DFT results

| crystal | case | theory | remark | mean cation coordination number of N | mean distance from N to its bonded neighbours [Å] | average Bader charge of N [e] | mean number of cations bound to NH2 | mean bond length of NH2 [Å] | mean Bader charge of NH2 [e] |
|---|---|---|---|---|---|---|---|---|---|
| isolated ZnO(0001) slab of 7 cation planes built from the P6_3mc wurtzite phase | 2×2 cell, with 2 × (OH⁻ added on the positive face and H⁺ added on the negative face), doped with 2 N for O and 1 O vacancy per 36 Å² cell, dopants in the outermost cation layer at the polarization's positive face | r2SCAN+rVV10 | not checked against measurements | 4 | 1.940 | -1.44 | 2 | 2.04 | -0.55 |